First-principles data

PBE gives CoNiAl (P3m1) a density of states within about 0.2 eV of the Fermi level of 1.039 states/eV per atom, a mean Fermi velocity of 2.153 10⁵ m/s, a spin polarisation near the Fermi level of -37.08 % and a largest spin moment on one atom of 1.164 μB.

PBE gives V2CB(110) surface (P4/mmm) (8.4 Å film) a density of states within about 0.2 eV of the Fermi level of 0.435 states/eV per atom.

optB88-vdW gives Si2CGe(100) surface (P-4m2) (12.2 Å film) a density of states within about 0.2 eV of the Fermi level of 0.137 states/eV per atom.

r2SCAN predicts that the (110) surface of LaB6 (Pm-3m) (11.7 Å film) has a density of states within about 0.2 eV of the Fermi level of 0.197 states/eV per atom.

r2SCAN gives PdNiSi2 (P2_1/m) a density of states within about 0.2 eV of the Fermi level of 0.305 states/eV per atom.

r2SCAN predicts that In2CO(11-20) surface (P3m1) (5.6 Å film) has a density of states within about 0.2 eV of the Fermi level of 0.280 states/eV per atom.

vdW-DF-C09 gives a two-dimensional crystal of TaSSe (P6_3mc) (2 layers) a density of states within about 0.2 eV of the Fermi level of 0.795 states/eV per atom.

LDA predicts that δ′-dititanium nitride(110) surface (4.4 Å film) has a density of states within about 0.2 eV of the Fermi level of 1.244 states/eV per atom.

r2SCAN predicts that TiAl2(100) surface (Cmmm) (7.8 Å film) has a density of states within about 0.2 eV of the Fermi level of 0.667 states/eV per atom.

PBEsol predicts that hcp thallium(11-20) surface (8.6 Å film) (remark: doubtful) has a density of states within about 0.2 eV of the Fermi level of 0.442 states/eV per atom.

PW91 predicts that TiMo5(100) surface (P2/m) (11.0 Å film) has a density of states within about 0.2 eV of the Fermi level of 0.925 states/eV per atom.

PBE gives a thin (110)-oriented layer of ZrC (zirconium carbide) (about 8 Å thick, with Nb for the outermost Zr) a density of states within about 0.2 eV of the Fermi level of 0.445 states/eV per atom.

WC gives CsCl-type ruthenium monosilicide (Pm-3m) (remark: doubtful) a density of states within about 0.2 eV of the Fermi level of 0.116 states/eV per atom.

PW91 gives the (001) face of TiSe (titanium monoselenide) (Pnma) (12.5 Å film) a density of states within about 0.2 eV of the Fermi level of 1.206 states/eV per atom.

RPBE predicts that NiFe(001) surface (Cccm) (6.2 Å film) has a density of states within about 0.2 eV of the Fermi level of 1.009 states/eV per atom, a spin polarisation near the Fermi level of -65.46 % and a largest spin moment on one atom of 3.072 μB.

PBE gives a thin (001)-oriented layer of ScSb (scandium antimonide) (about 12 Å thick, with Lu for the outermost Sc) a density of states within about 0.2 eV of the Fermi level of 0.187 states/eV per atom.